Computed values

With r2SCAN meta-GGA, we obtain for Sb2O3 (antimony sesquioxide) (R-3c) a mass density of 6.12 g cm⁻³ and an atomisation energy per atom of 3.93 eV atom⁻¹. Measurements on Sb2O3 (phase not stated) find a cohesive energy of 4.14 eV per atom (heats of formation). Measurements on Sb2O3 (valentinite, orthorhombic, Pccn) find a density of 5.8292 g/cm³ (X-ray).

Calculations on Hf2PdS4 (C2/m) with r2SCAN meta-GGA yield a mass density of 6.77 g cm⁻³, an energy relative to competing phases of 38 meV atom⁻¹ and an atomisation energy per atom of 5.61 eV atom⁻¹.

Calculations on H2NaS3 (P1) with r2SCAN+rVV10 yield a mass density of 1.84 g cm⁻³ and an atomisation energy per atom of 2.92 eV atom⁻¹.

With r2SCAN meta-GGA, we obtain for BeCO2Sc2 (P63mc) a mass density of 3.74 g cm⁻³, an energy relative to competing phases of 116 meV atom⁻¹ and an atomisation energy per atom of 6.50 eV atom⁻¹.

With r2SCAN+rVV10, we obtain for HgMn2PtTe40Zn36 (Pm) a mass density of 5.83 g cm⁻³, an energy relative to competing phases of 30 meV atom⁻¹, an atomisation energy per atom of 2.68 eV atom⁻¹ and a DOS at EF of 0.08 per eV per atom.

Calculations on HfNiH3 (Pnma) with r2SCAN meta-GGA yield a mass density of 10.44 g cm⁻³, an energy relative to competing phases of 75 meV atom⁻¹, an atomisation energy per atom of 3.96 eV atom⁻¹ and a DOS at EF of 0.29 per eV per atom.

Calculations on ZrTi2N3 (C2/m) with r2SCAN meta-GGA yield a mass density of 6.10 g cm⁻³, an energy relative to competing phases of 57 meV atom⁻¹, an atomisation energy per atom of 6.79 eV atom⁻¹ and a DOS at EF of 0.40 per eV per atom.

With r2SCAN meta-GGA, we obtain for MgZn2O3 (Cmc21) a mass density of 4.75 g cm⁻³, an energy relative to competing phases of 34 meV atom⁻¹ and an atomisation energy per atom of 4.23 eV atom⁻¹.

Calculations on chalcopyrite ZnSiP2 (I-42d) with r2SCAN meta-GGA yield a mass density of 3.41 g cm⁻³, an energy relative to competing phases of -156 meV atom⁻¹ and an atomisation energy per atom of 3.63 eV atom⁻¹. When it is measured, the density is 3.35 g/cm³ (298 K, pycnometry).

Calculations on Bi2OSr3 (Cmcm) with r2SCAN+rVV10 yield a mass density of 6.32 g cm⁻³, an energy relative to competing phases of 42 meV atom⁻¹, an atomisation energy per atom of 3.96 eV atom⁻¹ and a DOS at EF of 0.15 per eV per atom.

Calculations on Bi2O4Sr (P42/mbc) with r2SCAN+rVV10 yield a mass density of 6.32 g cm⁻³, an energy relative to competing phases of 135 meV atom⁻¹ and an atomisation energy per atom of 4.40 eV atom⁻¹. When Bi2O4Sr (C2/m) is measured, the density is 7.392 g/cm³ (from XRD lattice parameters).

With r2SCAN+rVV10, we obtain for MgRb2Se2SiTe2 (P21212) a mass density of 4.23 g cm⁻³, an energy relative to competing phases of 23 meV atom⁻¹ and an atomisation energy per atom of 3.38 eV atom⁻¹.

Calculations on S2Sb (C2/m) with r2SCAN+rVV10 yield a mass density of 4.29 g cm⁻³, an energy relative to competing phases of 6 meV atom⁻¹ and an atomisation energy per atom of 3.22 eV atom⁻¹.

Calculations on Ba3TaF11 (Cmc21) with r2SCAN+rVV10 yield a mass density of 5.82 g cm⁻³, an energy relative to competing phases of 18 meV atom⁻¹ and an atomisation energy per atom of 5.63 eV atom⁻¹.

With r2SCAN meta-GGA, we obtain for CaAs (P-62m) a mass density of 3.62 g cm⁻³, an energy relative to competing phases of -43 meV atom⁻¹ and an atomisation energy per atom of 3.76 eV atom⁻¹.

With r2SCAN meta-GGA, we obtain for IrOsY (Amm2) a mass density of 14.60 g cm⁻³, an energy relative to competing phases of 7 meV atom⁻¹, an atomisation energy per atom of 7.06 eV atom⁻¹ and a DOS at EF of 0.72 per eV per atom.

With r2SCAN+rVV10, we obtain for Bi7Se11 (R-3m) a mass density of 7.41 g cm⁻³, an atomisation energy per atom of 3.03 eV atom⁻¹ and a DOS at EF of 0.224 per eV per atom.

With HSEsol, we obtain for AcMg4N12NaZn12 (P3) a mass density of 6.21 g cm⁻³ and an energy relative to competing phases of 49 meV atom⁻¹.

With r2SCAN meta-GGA, we obtain for SrLaIrH6Te (P2/m) a mass density of 6.19 g cm⁻³, an energy relative to competing phases of -10 meV atom⁻¹ and an atomisation energy per atom of 3.82 eV atom⁻¹.

With r2SCAN meta-GGA, we obtain for Ca2GeO5Zn (Pnma) a mass density of 4.61 g cm⁻³, an energy relative to competing phases of 128 meV atom⁻¹ and an atomisation energy per atom of 5.05 eV atom⁻¹.

With r2SCAN meta-GGA, we obtain for CdZnSn2O6 (R3) a mass density of 7.16 g cm⁻³, an energy relative to competing phases of 40 meV atom⁻¹ and an atomisation energy per atom of 4.28 eV atom⁻¹.

With r2SCAN meta-GGA, we obtain for LaMnO6Ti2 (Pmc21) a mass density of 5.45 g cm⁻³, an energy relative to competing phases of 65 meV atom⁻¹ and an atomisation energy per atom of 6.50 eV atom⁻¹.

Calculations on Al5Ta24Se49 (Pm) with r2SCAN+D4 yield a mass density of 8.23 g cm⁻³, an energy relative to competing phases of 37 meV atom⁻¹ and a DOS at EF of 0.23 per eV per atom.

Calculations on Nb2O5 (C2/c) with r2SCAN meta-GGA yield a mass density of 4.52 g cm⁻³, an energy relative to competing phases of 16 meV atom⁻¹ and an atomisation energy per atom of 6.74 eV atom⁻¹. In experiments on Nb2O5 (phase not stated), the density is 4.7 g/cm³ and the cohesive energy is 6.85 eV per atom (atomization enthalpy at 298 K, from measured heats, thermochemical cycle).

Calculations on PdS2Sr (I41/amd) with r2SCAN meta-GGA yield a mass density of 5.04 g cm⁻³, an energy relative to competing phases of 99 meV atom⁻¹ and an atomisation energy per atom of 4.31 eV atom⁻¹.

With r2SCAN+U+rVV10, we obtain for K2Ni7O14 (R-3) a mass density of 3.99 g cm⁻³ and an energy relative to competing phases of 58 meV atom⁻¹.

Calculations on CNb2Zn (P63/mmc) with r2SCAN meta-GGA yield a mass density of 7.52 g cm⁻³, an energy relative to competing phases of 81 meV atom⁻¹, an atomisation energy per atom of 5.92 eV atom⁻¹ and a DOS at EF of 0.30 per eV per atom.

With r2SCAN+U, we obtain for PrVO3 (Pnma) a mass density of 6.61 g cm⁻³ and an energy relative to competing phases of -116 meV atom⁻¹. Experimentally, it has a density of 6.759 g/cm³ (perovskite, from unit-cell volume).

With r2SCAN+rVV10, we obtain for GaS (gallium monosulfide) (C2/c) a mass density of 3.65 g cm⁻³ and an atomisation energy per atom of 3.59 eV atom⁻¹. As measured, GaS (hexagonal (lamellar), P63/mmc) has a density of 3.86 g/cm³.

With r2SCAN meta-GGA, we obtain for AlB2Fe2 (P4/mbm) a mass density of 6.05 g cm⁻³, an energy relative to competing phases of 23 meV atom⁻¹, an atomisation energy per atom of 5.36 eV atom⁻¹ and a DOS at EF of 0.10 per eV per atom.

Calculations on Gd4Cr4SiO20 (C2/m) with r2SCAN meta-GGA yield a mass density of 4.92 g cm⁻³, an energy relative to competing phases of 16 meV atom⁻¹ and an atomisation energy per atom of 5.84 eV atom⁻¹.

Calculations on Ba2NiO6Pt (P-3m1) with r2SCAN+U yield a mass density of 7.25 g cm⁻³ and an energy relative to competing phases of 14 meV atom⁻¹.